HSE06 predicts that SrPb2GeTe4 (P2/m) has a computed band gap of 1.02 eV.